Calculations on NaBeF3 (P21) with HSE06 yield a calculated energy band gap of 9.58 eV. Calculations on Ca3In (Pm-3m) with r2SCAN, for the best-conducting or the mean polarisation yield an energy of the lowest-lying plasmon mode for the most conducting or the mean polarization of 10.07 eV. Calculations on CsLuF4 (P4/nmm) with r²SCAN (remark: without LO-TO splitting) yield a highest phonon wavenumber at q = 0 (without LO–TO splitting) of 569 cm^-1. With r2SCAN, from the Fermi surface, we obtain for RhGa3 (P42/mnm) a mean plasma frequency of 1.80 eV. Calculations on CuAuGa8 (Cmmm) with r²SCAN yield a density ρ of 7.42 g/cm³, an E_compound − E_competing phases of 73 meV atom⁻¹, an atomization energy per atom of 3.03 eV per atom and a DOS at the Fermi level of 0.29 per eV per atom. With Boltzmann equation in r2SCAN, we obtain for PbO (P213) (temperature: 300) an isotropic average of the lattice thermal conductivity at 300 K at the r2SCAN level of 5.23 W/(m·K), a lattice thermal conductivity along the least conductive direction at 300 K (BTE, r2SCAN) of 5.23 W/(m·K), a max-to-min anisotropy ratio of the phonon thermal conductivity at 300 K from r²SCAN BTE calculations of 1.00, a mean relative phonon linewidth at 300 K (BTE, r2SCAN) of 1.4 % and a relative coherence contribution to the lattice thermal conductivity at 300 K (BTE, r2SCAN) of 2 %. When PbO (phase not stated) is measured, the thermal conductivity is 2.9 W/(m K) (polycrystal, 311 K). Calculations on Na3Hg5Sb (P63/mcm) with r²SCAN yield a net magnetic moment μ of 0.00 Bohr magnetons per atom. Calculations on rock salt ScSb (Fm-3m) with GGA-PBEsol yield a minimum eigenvalue of the electron-phonon resistivity tensor ρe-ph at 300 K of 15.21 μΩ cm, a resistivity anisotropy ρ_max/ρ_min of 1.00, a phonon-limited electrical resistivity at 77 K from the Ziman formula of 2.08 μΩ cm, a phonon-limited TCR at 300 K of 0.37 % per K, an electron mean free time in the Drude model at 300 K of 34.5 fs and a PBEsol plasma energy of 3.05 eV. With r2SCAN+rVV10, we obtain for Ag2Te3Se (P-3m1) a density ρ of 7.45 g/cm³, an E_compound − E_competing phases of 45 meV atom⁻¹, an atomization energy per atom of 2.78 eV per atom and a DOS at the Fermi level of 0.31 per eV per atom. Calculations on CaF2 (P-62m) with PET-OMAD yield a temperature derivative of pressure at constant volume and 300 K from a machine-learned interatomic potential of 8.23 MPa/K. Calculations on NaScI3 (P-6c2) with r2SCAN+rVV10 yield a charge-current spin polarization Pj (majority spin positive) of 0.0 %, a root mean square Fermi velocity of 3.04 10⁵ m/s, a lowest plasma frequency ωp along any direction of 0.78 eV, a product of bulk resistivity and electron mean free path of 55.3 10⁻¹⁶ Ω m², a best-axis ρλ product of 26.1 10⁻¹⁶ Ω m² and a ρλ along the worst axis of 125.5 10⁻¹⁶ Ω m². Calculations on Mn2Rh4SnSb (R-3m) with r²SCAN yield a net magnetic moment μ of 1.35 Bohr magnetons per atom. With HSE06, we obtain for NaCaTaSe2S2 (Pnma) a calculated energy band gap of 3.15 eV. Calculations on Li2ZnSiS4 (I-4) with a calculation of effective masses (r2SCAN on HSE06's structure, without spin-orbit coupling) yield an average hole effective mass (r2SCAN) of 1.50 m0, an electron effective mass for density of states calculations of 0.52 m0, a m*e along the lightest axis of 0.49 m0, an electron effective mass in the heaviest direction of 0.58 m0, an energy separation to the next conduction band at the CBM of 0.47 eV and a m*_DOS,h of 2.55 m0. Calculations on MgSeI6 (P312) with HSE06 yield a calculated direct band gap of 1.95 eV. Calculations on MgPt (P4/mmm) with r²SCAN yield a density ρ of 11.75 g/cm³ and a DOS at the Fermi level of 0.19 per eV per atom.